{"compound": "Ni₃Au₃Ag₂", "space_group": "Fmm2, no. 42", "method": "r2SCAN", "remark": "doubtful", "density of electronic states g(E) within roughly 0.4 eV on either side of the Fermi level [states/eV per atom]": 0.768, "spin polarization near EF [%]": -56.63, "modulus of rigidity (Hill average) [GPa]": 33.27, "E_VRH [GPa]": 92.87, "largest normal-mode wavenumber at the simulation cell's Brillouin-zone center [cm-1]": 213.1, "highest spin moment of any atom [μ_B]": 0.619}
{"compound": "RbNa2SbSeS3", "space_group": "Cm", "method": "PBEsol", "formation enthalpy [eV/atom]": -0.81}
{"compound": "ordered BeZnTe₀.₅Se₁.₅", "space_group": "Pm, no. 6", "system": "+1% (100) biaxial strain", "method": "r2SCAN", "mean atomic volume [Å³/atom]": 21.6}
{"compound": "2H-YCuO2", "space_group": "P63/mmc", "system": "+1.2% shear strain between [11-20] and [1-100]", "method": "PBEsol", "softest optical mode frequency at q = 0 (negative if unstable) [cm-1]": 37.46, "orientationally averaged electronic relative permittivity εr,∞": 5.066, "isotropically averaged refractive index n(λ → ∞)": 2.251}